First-principles data

At the HSE06 level, CH3NH3SnCl3 (Pm, no. 6) shows a calculated direct gap E_g^dir of 2.78 eV, a calculated E_g (with SOC) of 2.58 eV and a calculated minimum vertical band gap in the presence of SOC of 2.61 eV.

At the r2SCAN level, Gd3Si2O6Cl5 (C2/m) shows a hole effective mass along the b axis of 4.0 m_e, a m* of holes at 5° from the c-axis of 4.8 m_e and a hole effective mass m_h* at 5° from the (100) normal of 17 m_e.

At the r2SCAN level, Nb15Ru (Pm-3m, no. 221) shows a rigidity modulus of 33.9 GPa, a Young's modulus E of 95.7 GPa, a Poisson ratio (ν) of 0.41, a density of 8.78 g/cc, a bulk modulus of 183 GPa and a universal anisotropy of 2.0.

At the r2SCAN+rVV10 level, Ba2SrMgO (P4/mmm, no. 123) shows an occupation n_5p per Ba atom of 5.9, a normalized first moment of the occupied Ba 5p projected density of states about E_F of -14.07 eV, an occupation n_2p per O atom of 5.4 and a normalized first moment of the occupied O 2p projected density of states about E_F of -3.67 eV.

At the r2SCAN level, Eu2ZnP2 (Cmc2_1, no. 36) shows a zinc electric field gradient (V_zz) of 3.39 ×10²¹ V/m², an EFG asymmetry parameter η at the Zn site of 0.97, a size of the Zn NMR quadrupolar coupling C_Q of 10.0 MHz and a frequency of the uppermost Zn NQR line of 2.66 MHz.

At the HSE06 level, P2TeO6F2 (P-3, no. 147) shows a calculated VBM–CBM gap of 5.07 eV.

At the r2SCAN level, Ta3Co4B7 (Cmcm) shows a formation enthalpy of -0.57 eV per atom.

At the r2SCAN+rVV10 level, Ba2AuBi5 (I4mm) shows a resistivity–mean free path product along the worst axis of 34.2 ×10⁻¹⁶ Ω m².

At the r2SCAN level, Ti2ZnIn (I4/mmm, no. 139) shows a closest Ti–Ti contact distance of 2.85 Å and a nearest-neighbour Zn–In distance of 2.85 Å.

At the r2SCAN level, Li4Dy3ScSe8 (R-3m, no. 166) shows a volume per atom of 22.5 Å³ per atom.

According to r2SCAN, ScNbB3 (Cmcm) has an average interband ε₂ between 800 and 2500 nm of 19.

According to r2SCAN+rVV10, C18H9Cl3FeI2 (P-1, no. 2) has a ⟨q_Bader⟩(Fe) of 0.84 e, a ⟨q_Bader⟩(C) of -0.08 e, a ⟨q_Bader⟩(H) of 0.08 e, a ⟨q_Bader⟩(I) of 0.21 e and a ⟨q_Bader⟩(Cl) of -0.20 e.

According to r2SCAN, ZrIr2Si2 (P4/nmm) has a N(E_F) with SOC of 0.55 per eV per atom and an E_coh (SOC) of 6.52 eV per atom.

According to r2SCAN, Sm10Au3As8O10 (I4/m) has a rigidity modulus of 37.2 GPa, a Young's modulus E of 98.5 GPa, a Poisson ratio (ν) of 0.32, a density of 7.90 g/cc, a bulk modulus of 91.7 GPa and a universal anisotropy of 2.2.

According to r2SCAN+U+rVV10, Cs3NaCr2Cl9 (P-3m1, no. 164) has an effective density of states in the valence band at room temperature of 6.9e+19 per cm³, a spacing between the uppermost valence band and the next one of like spin of 1.53 eV and a magnitude of the VBM offset between spin channels of 1.92 eV.

According to r2SCAN, Cu2Al6O5(BO3)4 (Cm, no. 8) has a single-crystal elastic constant C44 of 86.4 GPa, a single-crystal elastic constant C55 of 94.0 GPa, a single-crystal elastic constant C66 of 83.4 GPa, a single-crystal elastic constant C15 of -0.9 GPa, a single-crystal elastic constant C25 of -2.0 GPa and a single-crystal elastic constant C35 of -3.6 GPa.

According to r2SCAN, ScHO (F-43m, no. 216) has a nearest-neighbour Sc–H distance of 2.12 Å and a nearest-neighbour Sc–O distance of 2.12 Å.

According to r2SCAN, Ti5RhIr6 (Immm) has a nearest-neighbour Ti–Ir distance of 2.56 Å and a nearest-neighbour Ti–Rh distance of 2.67 Å.

According to r2SCAN, WMn2B4 (Immm) has an electronic density of states at the Fermi level N(E_F) of 0.30 per eV per atom.

At the r2SCAN level, NiPtZn2 (P4/mmm, no. 123) shows a resistivity–mean free path product along the worst axis of 12.9 ×10⁻¹⁶ Ω m².

At the r2SCAN+rVV10 level, Zn4(C2O4)(PO4)2·2H2O (P2_1/c, no. 14) shows a m_e* of 9.40 m_e.

At the r2SCAN+rVV10 level, NaPbSI (R3m, no. 160) shows an electron density-of-states effective mass of 1.7 m_e, a N_C (300 K) of 5.8e+19 per cm³, an energy distance from the lowest conduction band to the next of 1.41 eV, an effective mass (holes) of 1.2 m_e, a hole DOS mass m_dh of 3.4 m_e and an effective density of states in the valence band at room temperature of 1.6e+20 per cm³.

At the r2SCAN level, BaZn2SnGe (I4mm) shows a calculated E_g (with SOC) of 0.00 eV.

According to r2SCAN, Hf6C5 (C2/m, no. 12) has an unscreened Drude ħω_p of 3.82 eV, an unscreened plasma energy (minimum over polarisation directions) of 3.42 eV, a lowest-energy plasmon of 21.14 eV, an α_s (opaque sample) of 54 %, a visible transmittance T_vis at a film thickness of 10 nm of 30 % and a spectral width of the hyperbolic regime of 0.00 eV.